## PdIn2 in Fm-3m
SevenNet-l3i5 (machine-learned potential) results
remark: without LO-TO splitting
maximum zone-center phonon frequency (no LO-TO splitting): 124 cm-1

## LaPbO₂F in P2₁/m, monoclinic
r²SCAN results
calculated minimum vertical band gap: 3.234 eV

## WCr₃Sb₈ in P422, tetragonal
HSE results
net spin moment: 0.87 Bohr magnetons per atom

## Mg2Si2GeO8 in C2
rigid-ion Morse (force field) results
lowest zone-centre optic mode frequency (negative when imaginary): 146.5 cm-1